{"formula": "Ta4B3Sn", "sg": "P63/mmc", "case": "neutral Ta vacancy (6-fold site), 48-atom cell, from the pure elements", "xc": "PBEsol", "formation energy [eV]": 7.53}
{"formula": "VCr", "sg": "Imma", "xc": "PBEsol", "density of states within about 0.2 eV of the Fermi level [states/eV per atom]": 0.813, "mean Fermi velocity [10⁵ m/s]": 4.152}
{"formula": "FeAl5(001) slab", "sg": "Pmma, #51", "case": "20.8 Å slab", "xc": "HSE06", "remark": "doubtful: it includes the strain energy of another functional's geometry", "surface energy [J/m2]": 1.35}
{"formula": "MnFe3PdNi5", "sg": "Pmm2, #25", "xc": "PBEsol", "net magnetic moment [μB/atom]": 1.38}
{"formula": "YB6", "sg": "Pm-3m", "case": "K substituting for Y, 1 in 4", "xc": "r2SCAN", "remark": "doubtful", "substitution energy [eV]": 1.11}
{"formula": "CsZnBr3", "sg": "C2/m, #12", "xc": "PBEsol", "remark": "without LO-TO splitting", "highest zone-center phonon frequency [cm-1]": 242}
{"formula": "La2Pd3RuGe4", "sg": "P-4m2, #115", "case": "neutral Ru antisite on the Pd site (5-fold site), 30 atoms per supercell", "xc": "r2SCAN+SOC", "density of states within about 0.4 eV of the Fermi level [states/eV per atom]": 0.494}
{"formula": "In4GaTe3Se2(11-20) slab", "sg": "R-3m, #166", "case": "4.2 Å slab", "xc": "WC", "work function [eV]": 4.60}